DFT results

We ran GGA-PBE on trigonal C$_{3}$GeSi$_{3}$Sn in P3m1, trigonal and found that its energy of formation is 0.40 eV per atom. When tetragonal IrO$_{2}$ (iridium dioxide) in P4$_{2}$/mnm, tetragonal is calculated with GGA-PBE (remark: doubtful: it includes the strain energy of another functional's geometry), the energy of formation is -0.83 eV per atom. As measured, it has a formation enthalpy of -241.5 kJ/mol, or -0.8343 eV/atom (298 K). We ran GGA-PBEsol on rhombohedral N$_{2}$TiZr in R$\bar{3}$m, rhombohedral and found that its energy of formation is -1.92 eV per atom. We ran GGA-PBEsol on fluorite-type cobalt disilicide and found that its energy of formation is -0.57 eV per atom. Experimentally, CoSi2 (Fm-3m) has a formation enthalpy of -24.6 kcal/mol (298 K). We ran PET-OMAD-S (machine-learned potential) on a free-standing 2D crystal of MoSeTe$_{3}$W and found that its energy of formation is -0.25 eV per atom. When tetragonal O$_{6}$RuSr$_{2}$Zr in I4/m, tetragonal is calculated with r²SCAN (remark: doubtful: it includes the strain energy of another functional's geometry), the energy of formation is -2.82 eV per atom. When monoclinic O$_{12}$P$_{2}$SbSr$_{5}$ in P2/m, monoclinic is calculated with GGA-PBE, the energy of formation is -2.32 eV per atom. We ran PET-OMat-S (machine-learned potential) on monoclinic Co$_{3}$Ni$_{2}$ in C2/m, monoclinic and found that its energy of formation is 0.00 eV per atom. We ran SevenNet-0 (machine-learned potential) on trigonal Al$_{3}$NiPt in P3m1, trigonal and found that its energy of formation is -0.81 eV per atom. When monoclinic Ni$_{12}$PdPt$_{2}$ in C2/m, monoclinic is calculated with MACE-MPA-0 (machine-learned potential), the energy of formation is 0.04 eV per atom. We ran GGA-PBEsol on hexagonal MoN$_{2}$Zr in P$\bar{6}$m2, hexagonal and found that its energy of formation is -1.07 eV per atom. We ran GGA-PBEsol on monoclinic O$_{6}$SiTi$_{2}$ in C2, monoclinic and found that its energy of formation is -2.98 eV per atom.